First-principles data

We ran r2SCAN meta-GGA on an O atom (bonded to 3 In and 1 Ga; 2.63 Å from the defect) at an O vacancy holding one H (charge -1; as H on metal; the missing O was bonded to 3 In; nearest metals In at 2.0 Å, In at 2.2 Å, In at 2.3 Å, Ga at 3.2 Å and Zn at 3.6 Å) in a-InGaZnO4 at a low density of 4.75 g/cm³ (remark: not checked against measurements; a learned potential made the glass; it may ionize in a larger cell; metals trap two of the electrons, and in HSE06 such forms are almost never as stable as charge +1; without the cell's charged background, about 0.2 eV higher per unit of positive charge; with the core hole its sign may differ) and found that its initial-state O 1s binding-energy shift (relative to its element's mean in the defect-free film) is 0.01 eV and its initial-state O 1s binding-energy shift (relative to the same atom without the defect) is 0.26 eV.
When an O atom (bonded to 1 In, 1 Ga and 1 Zn; 2.79 Å from the defect) at an O vacancy (charge 0; the missing O was bonded to 2 In, 1 Ga and 1 Zn; nearest metals In at 1.7 Å, Zn at 1.9 Å, In at 2.5 Å, Ga at 2.6 Å and Zn at 3.5 Å) in amorphous In-Ga-Zn oxide (In:Ga:Zn = 4:2:3) is calculated with r2SCAN meta-GGA (remark: not checked against measurements; a learned potential made the glass; it may ionize in a larger cell; with the core hole its sign may differ), the initial-state O 1s binding-energy shift (relative to its element's mean in the defect-free film) is -0.07 eV and the initial-state O 1s binding-energy shift (relative to the same atom without the defect) is 0.20 eV.
We ran r2SCAN meta-GGA on an O atom (bonded to 3 In and 1 Zn; 2.98 Å from the defect) at interstitial H (charge +1; as a hydroxyl; nearest metals In at 2.5 Å, In at 2.6 Å, In at 2.7 Å, In at 2.7 Å and In at 3.0 Å) in amorphous In-Ga-Zn-O (In:Ga:Zn = 5:1:3) (remark: not checked against measurements; a learned potential made the glass; without the cell's charged background, about 0.2 eV higher per unit of positive charge; with the core hole its sign may differ) and found that its initial-state O 1s binding-energy shift (relative to its element's mean in the defect-free film) is 0.34 eV and its initial-state O 1s binding-energy shift (relative to the same atom without the defect) is 0.12 eV.
We ran r2SCAN meta-GGA on an O atom (bonded to 3 In and 1 Zn; 2.80 Å from the defect) at interstitial H (charge +1; as a hydroxyl; nearest metals Ga at 2.4 Å, In at 2.4 Å, Zn at 2.5 Å, Ga at 2.6 Å and Ga at 2.9 Å) in amorphous In-Ga-Zn-O (In:Ga:Zn = 2:3:1) (remark: not checked against measurements; a learned potential made the glass; without the cell's charged background, about 0.2 eV higher per unit of positive charge; with the core hole its sign may differ) and found that its initial-state O 1s binding-energy shift (relative to its element's mean in the defect-free film) is -0.24 eV and its initial-state O 1s binding-energy shift (relative to the same atom without the defect) is 0.37 eV.